DFT results

one iron atom on free-standing monolayer 1H-WSe₂ with a vacancy of one tungsten and all its six selenium neighbours, in its adsorbed configuration / r2SCAN+rVV10 / Bader effective charge of Fe, positive for electron loss 0.37 e / μ_Fe (Hirshfeld) 3.62 Bohr magnetons / total magnetisation 2 Bohr magnetons / shortest Fe-W distance 2.83 angstrom
gaseous bis(cyclopentadienyl)iron (FeCp2), Fe atom (bonded to 10 C), free molecule / r2SCAN on r2SCAN+rVV10 geometries / ground-state q_Bader(Fe) 0.80 e / Bader charge of Fe with the core hole (hole charge included) 0.74 e
BN [F-43m, #216], Fe_B at the (111) intrinsic stacking fault, defect charge of 0 / DFT (r2SCAN) / Bader charge of Fe at the site nearest the fault plane 1.27 e / nearest-neighbor distance of Fe on the site nearest the fault plane 1.779 angstrom / Q_Bader(Fe), far from the fault 1.50 e / shortest bond length of Fe in the bulk-like region away from the fault 1.808 angstrom / relaxation volume far from the fault 10.2 Å^3
Fe adatom on a free-standing h-BN monolayer with a 21.8° 5-7 grain boundary with B-B bonds, as adsorbed, bottom-side approach / r2SCAN+rVV10 / Bader effective charge of Fe, positive for electron loss 0.31 e / μ_Fe (Hirshfeld) 3.94 Bohr magnetons / total magnetisation 4 Bohr magnetons / shortest Fe-B distance 2.31 angstrom / shortest Fe-N distance 2.33 angstrom
amorphous SiO₂ with one added Fe atom, for q = -1, averaged over cells with only the lowest-energy site of each counted / DFT (r2SCAN) (remark: a learned potential made the glass) / Bader effective charge of Fe, positive for electron loss 0.59 e / total magnetisation 3 Bohr magnetons
one Fe atom on free-standing monolayer GaSe with one Se vacancy in the upper face, where it lands from above / r2SCAN+rVV10 / Bader effective charge of Fe, positive for electron loss 0.11 e / μ_Fe (Hirshfeld) 2.59 Bohr magnetons / total magnetisation 2 Bohr magnetons / shortest Fe-Ga distance 2.41 angstrom
Al₃Sc [Pm-3m, #221], Fe_Sc at the (111) CTB / DFT (r2SCAN) / Bader charge of Fe at the site nearest the fault plane -0.27 e / nearest-neighbor distance of Fe on the site nearest the fault plane 2.797 angstrom / Q_Bader(Fe), far from the fault -0.33 e / shortest bond length of Fe in the bulk-like region away from the fault 2.805 angstrom / relaxation volume far from the fault -8.9 Å^3
NiSi [Pnma, #62], iron diffusion by exchange with a vacancy, Ni-substitutional, in a pair with V_Ni, axes chosen so that c > a > b / DFT (r2SCAN) / Bader atomic charge of iron in the transition-state configuration -0.48 e / m_Fe at the TS 0.0 Bohr magnetons / relaxation volume ΔV_rel at the transition state -1.5 Å^3 / minimum Fe-Si distance at the transition state 2.22 angstrom / minimum Fe-Ni distance at the transition state 2.63 angstrom
AlN [P6₃mc, #186], Fe substituting for Al at a prismatic stacking fault (PSF) on (11-20), 1/2[1-101] shift, net charge 0 in units of the elementary charge / DFT (r2SCAN) / Bader charge of Fe at the site nearest the fault plane 1.50 e / nearest-neighbor distance of Fe on the site nearest the fault plane 1.93 angstrom / Q_Bader(Fe), far from the fault 1.53 e / shortest bond length of Fe in the bulk-like region away from the fault 1.956 angstrom / relaxation volume far from the fault 2.6 Å^3
MoSi₂ [I4/mmm, #139], Fe_Mo at the (110) stacking fault, one half-crystal displaced by 1/4[1-11] relative to the other / DFT (r2SCAN) / Bader charge of Fe at the site nearest the fault plane 0.04 e / nearest-neighbor distance of Fe on the site nearest the fault plane 2.522 angstrom / Q_Bader(Fe), far from the fault 0.09 e / shortest bond length of Fe in the bulk-like region away from the fault 2.562 angstrom / relaxation volume far from the fault -3.5 Å^3
one Fe atom on suspended single-layer 1H-MoS₂ with two vertically aligned S vacancies, one per face, in its adsorbed configuration / r2SCAN+rVV10 / Bader effective charge of Fe, positive for electron loss 0.44 e / μ_Fe (Hirshfeld) 3.02 Bohr magnetons / total magnetisation 2 Bohr magnetons / shortest Fe-Mo distance 2.47 angstrom
TiN [Fm-3m, #225], iron diffusion by exchange with a vacancy, occupying the Ti lattice site, associated with a missing Ti atom / DFT (r2SCAN) / Bader charge on Fe in the most stable configuration 1.24 e / μ(Fe) in the lowest-energy state 3.26 Bohr magnetons / defect relaxation volume in the ground state -3.3 Å^3 / shortest Fe–N interatomic distance in the most stable configuration 2.13 angstrom
single Fe atom on freestanding 1T-PtSe₂ monolayer with two Se vacancies at nearest sites on opposite faces, in its adsorbed configuration / r2SCAN+rVV10 / Bader effective charge of Fe, positive for electron loss 0.79 e / μ_Fe (Hirshfeld) 3.43 Bohr magnetons / total magnetisation 4 Bohr magnetons / shortest Fe-Pt distance 2.40 angstrom
Cu [Fm-3m, #225], Fe_Cu at the (111) intrinsic stacking fault / DFT (r2SCAN) (remark: an electronic state is unsure) / Bader charge of Fe at the site nearest the fault plane 0.43 e / nearest-neighbor distance of Fe on the site nearest the fault plane 2.532 angstrom / Q_Bader(Fe), far from the fault 0.42 e / shortest bond length of Fe in the bulk-like region away from the fault 2.535 angstrom / relaxation volume far from the fault 1.4 Å^3
one Fe atom on suspended single-layer 1H-TaS₂ with two vertically aligned S vacancies, one per face, in its adsorbed configuration / rev-vdW-DF2 / Bader effective charge of Fe, positive for electron loss -0.53 e / μ_Fe (Hirshfeld) 0.00 Bohr magnetons / total magnetisation 0 Bohr magnetons / shortest Fe-Ta distance 2.32 angstrom
Pt [Fm-3m, #225], Fe_Pt at the (111) intrinsic stacking fault / DFT (r2SCAN) (remark: this method probably overstates the magnetism) / Bader charge of Fe at the site nearest the fault plane 1.06 e / nearest-neighbor distance of Fe on the site nearest the fault plane 2.745 angstrom / Q_Bader(Fe), far from the fault 1.06 e / shortest bond length of Fe in the bulk-like region away from the fault 2.734 angstrom / relaxation volume far from the fault -2.2 Å^3
Co [P6₃/mmc, #194], (0001) cleavage with Fe replacing Co atoms at the fracture plane, 4.78 Fe atoms/nm² (1 per 4 primitive in-plane cells), charge-neutral supercell, cleavage plane between atomic layers 1.98 Å apart, Fe in the crystal prior to cleavage / DFT (PBEsol) / QTAIM atomic charge q(Fe) 0.22 e / minimum Fe-Co distance 2.46 angstrom / Fe site moment, m(Fe) 2.44 Bohr magnetons / length increase ΔL perpendicular to the sheet 0.04 angstrom
ZnSe [F-43m], Fe on Zn's site at the intrinsic stacking fault on (111), charge +1 / DFT (r2SCAN) / Bader charge of Fe at the site nearest the fault plane 1.13 e / nearest-neighbor distance of Fe on the site nearest the fault plane 2.42 angstrom / Q_Bader(Fe), far from the fault 1.12 e / shortest bond length of Fe in the bulk-like region away from the fault 2.417 angstrom
Fe/1H-WS₂ free-standing monolayer with two adjacent top-face S monovacancies (one Fe atom), where the adatom comes to rest after approaching the upper face / r2SCAN+rVV10 / Bader effective charge of Fe, positive for electron loss 0.36 e / μ_Fe (Hirshfeld) 2.77 Bohr magnetons / total magnetisation 2 Bohr magnetons / shortest Fe-W distance 2.43 angstrom
Si [Fd-3m, #227], iron interstitial at a coherent twin boundary (CTB) lying on (111), defect charge of 0 / DFT (r2SCAN) / iron Bader net charge at the most energetically favourable site within the fault -0.07 e / d_NN(Fe), lowest-energy fault site 2.196 angstrom / Q_Bader(Fe), far from the fault 0.22 e / shortest bond length of Fe in the bulk-like region away from the fault 2.389 angstrom / relaxation volume far from the fault 0.4 Å^3
one Fe atom on free-standing pristine monolayer 1H-MoTe2, where it lands / r2SCAN+rVV10 / Bader effective charge of Fe, positive for electron loss 0.35 e / μ_Fe (Hirshfeld) 3.25 Bohr magnetons / total magnetisation 4 Bohr magnetons / shortest Fe-Te distance 2.58 angstrom
one Fe atom on free-standing graphene with a single C vacancy, where it lands / r2SCAN+rVV10 / Bader effective charge of Fe, positive for electron loss 0.81 e / μ_Fe (Hirshfeld) 1.70 Bohr magnetons / total magnetisation 2 Bohr magnetons / shortest Fe-C distance 1.78 angstrom